Calculated properties

Q: What does rev-vdW-DF2 give for Ag substitutional at the In site of freestanding single-layer InSe (remark: such values missed their lab check)?
A: The (-1/0) level relative to the valence band maximum is 1.22 eV, the (-1/0) level's depth below the conduction band minimum is 0.24 eV, the defect level ε(0/-1) with respect to the vacuum level is -4.93 eV, the (-2/-1) level relative to the valence band maximum is 1.88 eV, the (-2/-1) level's depth below the conduction band minimum is -0.42 eV and the defect level ε(-1/-2) with respect to the vacuum level is -4.28 eV.

Task: estimate the r2SCAN+rVV10 result for a shorted capacitor of polar (Pca21) Hf0.5Zr0.5O2 (001) between Mo(110) electrodes (8 cation planes thick, ordered alloy, bcc Mo strained to fit the film, abrupt single-domain model, polarization counted from cubic fluorite, polarized from bottom to top, with one O moved from the film's outermost layer into the electrode at the top interface, one per 79 Å², neutral cell, planes counted from the interface that the polarization points away from) (remark: not checked against measurements).
Answer: local band energy relative to EF in cation plane 1, with the defect minus without 0.01 eV, local band energy relative to EF in cation plane 2, with the defect minus without 0.04 eV, local band energy relative to EF in cation plane 3, with the defect minus without 0.06 eV, local band energy relative to EF in cation plane 4, with the defect minus without 0.08 eV, local band energy relative to EF in cation plane 5, with the defect minus without 0.09 eV and local band energy relative to EF in cation plane 6, with the defect minus without 0.09 eV

Q: What does HSE06 on r2SCAN geometries give for an In atom (bonded to 5 O; 4.00 Å from the defect) at an O vacancy holding one H (charge +1; as H on metal; the missing O was bonded to 3 In and 1 Zn; nearest metals Zn at 2.2 Å, In at 2.2 Å, In at 2.3 Å, In at 2.3 Å and Zn at 3.4 Å) in non-crystalline In-Zn oxide of metal composition In:Zn = 2:1 (remark: such values missed their lab check, which had only other elements; a learned potential made the glass)?
A: The ¹¹⁵In NQCC (C_Q) is -88 MHz.

Task: estimate the rev-vdW-DF2 result for the (111) surface plane of TiSi2 (Fddd) (outer planes as cut: Ti/Si/Si/Si at depths of 0.0/0.3/1.3/1.5 Å, axes: 4.8 × 8.3 × 8.5 Å) (remark: not checked against measurements).
Answer: surface energy σ 2.37 J m⁻²

Task: estimate the HSE06 on r2SCAN geometries result for an O atom (bonded to 2 In and 2 Ga; 3.82 Å from the defect) at interstitial H (charge +1; as a hydroxyl; nearest metals In at 2.6 Å, In at 2.8 Å, In at 2.9 Å, In at 3.0 Å and Ga at 3.1 Å) in amorphous phase of In-Ga-Zn-O with 2:2:1 cation stoichiometry (remark: such values missed their lab check; a learned potential made the glass).
Answer: ¹⁷O quadrupole coupling constant (C_Q) -2.39 MHz

Q: What does LAK give for a TiN(001)/a-ZrO2/TiN(001) stack with 5.2 × 10¹⁴ cm⁻² of additional O (remark: one small model of the interface)?
A: The Bader charge transfer to the electrode per interface area, in electrons gained is -5.61 per nm².

Q: What does r2SCAN+rVV10 give for polar orthorhombic (Pca21) Hf0.5Zr0.5O2 (0% biaxially strained (001) film, disorder represented by a single Hf16Zr16O64 SQS, concerted polarization flip along the tetragonal pathway) (remark: not checked against measurements)?
A: The polarization reversal barrier is 64.5 meV per formula unit and the spontaneous polarization Ps (half the switched charge along c) is 53.8 μC/cm2.

Q: What does r2SCAN+rVV10 give for the band of the antisymmetric C-H stretch of CH3 bonded to C (6 modes per cell) at the reacting site after the step O-H* + Hf(NEtMe)4 → O-Hf(NEtMe)3* + HNEtMe on Ge(100)-(2×1) with coadsorbed OH and H (one pair per dimer, all OH along one edge of the dimer row) (1.3 nm² surface cell) (remark: the product may have lower forms)?
A: The intensity-weighted centroid of the harmonic frequencies is 3087 cm^-1, the band position with Morse anharmonic correction is 2958 cm^-1 and the ν̃_harm with H replaced by ²H is 2286 cm^-1.

Task: estimate the DFT (r2SCAN) result for Ta segregated to the Σ11 (113)[1-10] symmetric tilt GB in face-centred cubic Rh (substitutional at Rh site, 2.78 solute atoms/nm²) (remark: the solute's site lies off the boundary plane).
Answer: d_min(Ta-Rh) 2.51 Å, tantalum solute charge by Bader partitioning 1.62 e and normal expansion relative to the clean grain boundary 0.06 Å

Task: estimate the r2SCAN+rVV10 on rev-vdW-DF2 geometries result for single V atom on free-standing ML 1H-TaS2 with one empty S column (remark: not checked against measurements; assumes that the spin changes freely; noisy, as this method makes the sheet falsely magnetic).
Answer: permeation barrier across the sheet, referenced to the landing site 2.48 eV

Task: estimate the DFT (r2SCAN) result for an H atom (of a hydroxyl; nearest O at 1.060 and 1.33 Å; its O has Zn at 1.95 Å (which has 4 O), In at 2.21 Å (6 O), In at 2.21 Å (5 O)) at interstitial H (charge -1; as a hydroxyl; nearest metals Zn at 2.2 Å, In at 2.4 Å, Zn at 2.5 Å, In at 2.6 Å and Zn at 2.6 Å) in non-crystalline In-Zn oxide of metal composition In:Zn = 1:3 (remark: such values missed their lab check, which had only other elements; a learned potential made the glass; it may ionize in a larger cell; metals trap two of the electrons, and in HSE06 such forms are almost never as stable as charge +1; includes a lasting rearrangement of the glass).
Answer: ²H QCC (C_Q) 0.093 MHz and asymmetry parameter η of the electric field gradient tensor 0.15

Task: estimate the r2SCAN+rVV10 result for a free-standing ZrO2 slab (parent phase: polar orthorhombic Pca21, orientation: (001), cation layers: 2) (polar c axis, 1×2 supercell, 1 O²⁻ added to the positive surface and as many removed from the negative surface per 53 Å² cell, surfaces labeled by the as-cut polarization) (remark: not checked against measurements; the film left that phase as it relaxed, and what it became depends on the search).
Answer: mean bond length of oxygen with 2 cation neighbours on the positively polarised face 1.97 Å, average Bader charge of O_2c on the P+ surface -1.22 e, mean bond length of oxygen with 3 cation neighbours on the positively polarised face 2.15 Å and average Bader charge of O_3c on the P+ surface -1.35 e

Task: estimate the DFT (r2SCAN) result for the Ti_Al substitutional defect at the coincidence interface between NiAl(110) and O-terminated SiO2(0001) (α-quartz) (substitutional at the most loosely packed Al site, 1.74 nm² per solute, 15:8 supercell matching, rotation 30°, in-plane strain in SiO2 of 2.9% and 0.8%) (remark: not checked against measurements; an idealized interface, with no sites tried inside the SiO2; the partner has distorted).
Answer: bulk-to-segregation-site energy difference for the solute, substitutional in bulk NiAl as reference (negative = exothermic segregation) -0.26 eV

Task: estimate the DFT (LDA) result for TiO2 in the rutile structure with Bi on 2 of the Ti sites and 1 O site left vacant in 12 formula units (lowest-energy ordering found, stress-free lattice, symmetry P1, ideal rutile axes chosen so that a ≤ b, single domain, mechanically clamped response at 0 K) (remark: the same calculation in r2SCAN+rVV10 missed its lab check; the rutile cell is partly reconstructed; the rutile cell can't hold a distortion that may lower it; functionals disagree on whether it's polar; the cell is polar, so this may be a frozen ferroelectric's response; undoped rutile TiO2 comes out much too soft).
Answer: secant permittivity along b between ±1 MV/cm 53.5, change in b-axis polarization from 0 to 1 MV/cm, for the stiffer sign of the field 4.50 μC/cm2, dielectric energy density at 1 MV/cm applied in the less easily polarised sense of the b axis 2.23 J/cm³, field-induced polarization at 1 MV/cm along b in the softer sense 4.80 μC/cm2 and dielectric energy density at 1 MV/cm applied in the more easily polarised sense of the b axis 2.44 J/cm³

Q: What does harmonic transition-state theory on r2SCAN+rVV10//rev-vdW-DF2 give for the step in which adsorbed Al(CH3)3F and adsorbed TiF3 react to give adsorbed Al(CH3)2F and adsorbed Ti(CH3)F3 on Al-terminated Al3Ti(110) (remark: the same calculation in rev-vdW-DF2 missed its lab check on barriers; may include the slab's own magnetism)?
A: The base-10 logarithm of the per-site forward rate constant in s⁻¹ at 200 °C and unit coverages is 9.7, the base-10 logarithm of the per-site forward rate constant in s⁻¹ at 300 °C and unit coverages is 10.2 and the base-10 logarithm of the per-site forward rate constant in s⁻¹ at 400 °C and unit coverages is 10.5.

Q: What does rev-vdW-DF2 give for an ordered monolayer of the amine C12H27N (R-NH2 → RNH2*, R = dodecyl) on adsorbate-free Cu2O(111) (grafting density 4.84 molecules/nm², 3 per simulation cell) (remark: this kind of calculation missed its lab check; such changes were mostly too negative; a non-stoichiometric surface may be more stable; not every molecule is bonded to the surface; includes a rearrangement of the surface)?
A: The surface-dipole contribution to the work function change on coating (vacuum-level step, no band bending) is -2.41 eV.